interstitial H near the a-SiO2/a-InGaZnO4 interface (model 2) (0.1 Å inside a-InGaZnO4 from interface 1, coordinated by 1 O (q = +1) or by 1 In and 1 Zn (q = -1)) was studied in r2SCAN (remark: one site in one model; shallow levels aren't counted), where its stable charge across the gap of amorphous InGaZnO4 equals 1 e.